Calculated properties

Compound; Space group; Theory; Calculated band gap [eV]
RuZr₆TeSe; P6̄, No. 174; AM05; 0.00